DFT results

crystal & system & method & remark & mean S-Zr ICOHP (added S bonded to 3 Zr) [eV] & mean S-Zr bond order ICOBI (added S bonded to 3 Zr) \\
\hline
initially bare monoclinic ZrO2(-111), after replacing 5.3 O per nm² by S & 1.33 nm² cell & r2SCAN+rVV10 & from a provisional projection & -3.52 & 0.65 \\